Computed values

orthorhombic Fe3Co5 (Cmmm, No. 65) by r2SCAN meta-GGA -> bulk modulus B 200 GPa